When tetragonal spinel CuCr2O4 (ion: O, by: vacancy, directions: 1) is calculated with a search for hops corrected in HSE06 (with a learned potential, which alone relaxed some or all structures), the V_O hopping barrier E_mig for the easiest percolating pathway at the HSE06 level is 1.52 eV. When Zr3NbC2N2 (R-3m) is calculated with r2SCAN, the ΔEf is -1.28 eV per atom. When chalcopyrite ZnSnAs2(110) surface is calculated with RPBE (remark: relaxed again to a volume 9% larger than its try's), the hydrogen adsorption energy calculated with the RPBE functional is -0.03 eV. We ran r²SCANh on ScIn7Al24P32 (P-43m) and found that its ΔEf is -0.68 eV per atom. We ran r2SCAN on SrNiGe (Pnma) and found that its shear modulus of elasticity is 28 GPa and its Young's modulus is 72 GPa. When YSe2 (C2/m) is calculated with r2SCAN, the magnetic moment per atom is 0.00 μ_B/atom. When Mg32Si15Sb (Im-3m) is calculated with r²SCANh, the crystal density is 2.14 g/cm³ and the energy above the convex hull of competing phases is 9 meV per atom. When Bi4O3(BO3)2 (P21/c) is calculated with HSE06, the calculated bandgap is 4.00 eV. When it is measured, the band gap is 3.02 eV. We ran r2SCAN on Sc2NbNi9 (P6_3/mmc) and found that its volume is 12.2 Å³/atom. When PbTi2SnO6 (P4mm) is calculated with r2SCAN, the volume is 13.4 Å³/atom. We ran r2SCAN on Ti2Ge3Si (C222_1) and found that its calculated bandgap is 0.00 eV. We ran HSE06 on CuSi23O48 (P1) and found that its calculated smallest direct band-gap energy Eg,dir is 2.05 eV. When Rh7Pt5 (C2/m) is calculated with r2SCAN, the crystal density is 16.26 g/cm³, the energy above the convex hull of competing phases is 38 meV per atom, the E_coh per atom is 5.51 eV per atom and the electronic DOS g(EF) is 1.60 per eV per atom. We ran r2SCAN on IrO3 (R-3c) and found that its crystal density is 9.37 g/cm³, its energy above the convex hull of competing phases is 110 meV per atom, its E_coh per atom is 4.52 eV per atom and its electronic DOS g(EF) is 0.44 per eV per atom. We ran r2SCAN on BaSrMo2O6 (Fm-3m) and found that its shear modulus of elasticity is 93 GPa and its Young's modulus is 239 GPa. We ran r²SCAN+rVV10 on Cs3Ag2F6 (C2/c) (remark: the magnetic order is undecided) and found that its largest atomic magnetic moment is 0.55 Bohr magnetons, its Js is 0.05 T and its E(lowest non-FM order) − E(FM) is 0.0 meV per magnetic atom. When Tb3Pt4Si4 (Immm) is calculated with r2SCAN, the crystal density is 11.12 g/cm³, the energy above the convex hull of competing phases is 8 meV per atom and the electronic DOS g(EF) is 0.57 per eV per atom. When Ti2GeO6 (Ibam) is calculated with r²SCAN+U, the magnetic moment per atom is 0.00 μ_B/atom. We ran r2SCAN on RbSnBr3 (Pnma) and found that its EST (hole) is 0.84 eV and its self-trapped hole (STH) level above Ev is 2.00 eV. When CsTeSe3 (P21/c) is calculated with r²SCAN+rVV10, the crystal density is 4.92 g/cm³, the energy above the convex hull of competing phases is -19 meV per atom and the E_coh per atom is 2.85 eV per atom. When La3Ni3Sb4 (I-43d) is calculated with r2SCAN, the crystal density is 7.69 g/cm³, the energy above the convex hull of competing phases is 77 meV per atom, the E_coh per atom is 4.50 eV per atom and the electronic DOS g(EF) is 0.95 per eV per atom. When ScSb2 (I4/mcm) is calculated with r2SCAN, the magnetic moment per atom is 0.00 μ_B/atom. When γ-TiAl (P4/mmm) (non-spin-polarized) is calculated with r2SCAN, the crystal density is 3.87 g/cm³, the E_coh per atom is 4.58 eV per atom and the electronic DOS g(EF) is 0.779 per eV per atom. In experiments on TiAl (L1_0, P4/mmm), the cohesive energy is 4.51 eV per atom. In experiments on TiAl (γ, P4/mmm), the density is 3.83 g/cm³. When VSiO3 (C2/c) (face: (1 0 1)) is calculated with r²SCAN+U, with faces that a learned potential relaxed and DFT didn't, the energy of formation of a 5 nm nanocrystal based on surface slabs optimised with an ML potential instead of DFT is -2.611 eV per atom.